First-principles data

cubic BiGa8As7 in F-43m
functional: r2SCAN meta-GGA
magnetic moment: 0.0 μB per atom

Pd(110) grown on Si2N2O(110), coincidence cell 3
functional: r²SCAN+rVV10
remark: this method failed a lab check: work of separation
work of separation: 1.92 J/m²

RbErO2(0001) grown on MgO(100)
functional: r²SCAN+rVV10
work of separation: 0.146 J/m²
shortest distance across: 4.31 Å
interface dipole: -0.244 eV

film of δ-NbN(100) on Cs2ZrCl6(100)
functional: r²SCAN+rVV10 with HSE06 band edges
remark: this method failed a lab check: a barrier's change between two metals on one substrate
electron barrier: 0.489 eV
hole barrier: 4.43 eV

Fe3Si(111) grown on AgScSe2(0001)
functional: r²SCAN+rVV10
shortest distance across: 2.54 Å
interface dipole: 0.549 eV

Fm-3m Rb2TeCl6(110) on R-3m CdCN2(01-12)
functional: r²SCAN+rVV10 with HSE06 band edges
valence offset (film less substrate): -1.49 eV
conduction offset (film less substrate): -2.01 eV

TiGe2 on top of AlGaSb2(001)
functional: r2SCAN meta-GGA
interface energy: 1.03 J/m²

monoclinic In2Si2O7 in P21/c
functional: DD-RSH-CAM with spin-orbit coupling
calculated excess of the least direct gap over the band gap by DD-RSH-CAM: 0.19 eV

Ba3TiS5(001) grown on RuP2(101)
functional: r²SCAN+rVV10
work of separation: 1.11 J/m²
shortest distance across: 2.12 Å
interface dipole: -1.32 eV

SrP(10-10) grown on MoSe2(0001)
functional: r²SCAN+rVV10
work of separation: 0.713 J/m²
shortest distance across: 3.09 Å
interface dipole: -1.47 eV

SrSe(100) grown on BaMg2Bi2(0001)
functional: r²SCAN+rVV10
work of separation: 0.710 J/m²
shortest distance across: 2.70 Å
interface dipole: -0.876 eV

PtCoO2(01-12) grown on BaMoO3(110)
functional: r²SCAN+rVV10
work of separation: 1.23 J/m²
shortest distance across: 1.82 Å
contact potential: 1.68 eV

ThNiSn(110) grown on CuGaSe2(110)
functional: r²SCAN+rVV10
work of separation: 1.61 J/m²
shortest distance across: 2.27 Å
interface dipole: -1.30 eV

1L-HfS2 in contact with ZrSiS
functional: r²SCAN+rVV10 with HSE06 band edges
remark: this method failed a lab check: a barrier's change between two contacts, against spectra
electron barrier: 0.274 eV
hole barrier: 1.78 eV

ThSe(100) grown on InGaO3(11-20)
functional: r²SCAN+rVV10
remark: this method failed a lab check: work of separation
work of separation: 2.08 J/m²

cubic CdS(110) grown on LaSF(001)
functional: r²SCAN+rVV10
work of separation: 0.752 J/m²
shortest distance across: 2.61 Å
interface dipole: 0.296 eV